According to HSE06 hybrid DFT, rhombohedral MgLaPt4Al2 (R-3m, no. 166) has a density of states within about 0.4 eV of the Fermi energy of 0.314 states/eV per atom. At the WC level, tetragonal HfZr2Ga2 (P4/mbm, no. 127) shows a density of states within about 0.4 eV of the Fermi energy of 1.039 states/eV per atom. According to r2SCAN meta-GGA, a P-for-C substitution (P_C) (site 3 of 4) in trigonal Hf2Ti3Nb3C4 (P3m1, no. 156) (on 1 of 16 sublattice sites) has a density of states within about 0.4 eV of the Fermi energy of 0.629 states/eV per atom. At the BEEF-vdW level, tetragonal Ti2Pt2Cu2InAl (P-4m2, no. 115) shows a density of states within about 0.4 eV of the Fermi energy of 0.484 states/eV per atom.